Calculated properties

According to PBEsol on HSE06 geometries, a F interstitial adjacent to Se on a lattice site (F_i–Se_Si) in Si (charge 0, spin 1/2, about Cs symmetry, nucleus: Si with 1 F at 1.62 Å and 3 Si at 2.32 to 2.33 Å, 4.44 Å from the atom with the most spin) (remark: probably depends on the cell's size; sensitive to the k-mesh; the isotropic part lacks core polarization) has an isotropic ²⁹Si hyperfine coupling a of -14.3 MHz and an axial ²⁹Si hyperfine coupling b (A∥ = a + 2b) of -1.25 MHz. According to DD-PBE0 on HSE06 geometries, a Re dopant on a Si site (Re_Si) in 4H-CSi [P63mc] (4H polytype, charge 0, spin 1/2, on the hexagonal site of Si, about Cs symmetry, nucleus: Si with 4 C at 1.88 to 1.89 Å, 3.14 Å from the atom with the most spin, mean of 2 alike) (remark: a mean over unlike nuclei or directions; the isotropic part lacks core polarization) has an isotropic ²⁹Si hyperfine coupling a of -11.5 MHz and an axial ²⁹Si hyperfine coupling b (A∥ = a + 2b) of -1.33 MHz.